Simulation summary

tetragonal Ca<sub>2</sub>RuN<sub>2</sub> (I4/mmm)
functional: PBEsol+DMFT
largest screened d-shell local moment in the paramagnetic phase: 0.339 μ_B
maximum equal-time d-shell moment: 1.494 μ_B
quasiparticle mass enhancement: 1.273

tetragonal Mo<sub>2</sub>RuAl (P4mm)
functional: DFT (PBEsol)
frequency of the lowest Γ-point optical mode (negative values denote imaginary frequencies): -83.06 cm-1

tetragonal YAuNiGe<sub>2</sub> (I-4m2)
functional: r2SCAN meta-GGA
room-temperature resistivity: 22.5 uOhm cm

trigonal RbMgSbCl<sub>6</sub> (P312)
functional: PET-OMAD-S (machine-learned potential)
remark: without LO-TO splitting
highest Γ-point phonon frequency: 293 cm-1

tetragonal MgAlNS (P4/mmm)
functional: LAK
hole eff. mass (directional harmonic avg.): 0.378 m0

Li4CuNBrCl (Imm2)
functional: rev-vdW-DF2
calculated E<sub>g</sub>: 1.15 eV

BaZn3 (P4/mmm)
functional: MS-PBEl
mean atomic volume: 23.0 Å³ per atom

rhombohedral KYSeTe (R3m)
functional: HSE06 hybrid DFT
calculated E<sub>g</sub>: 2.16 eV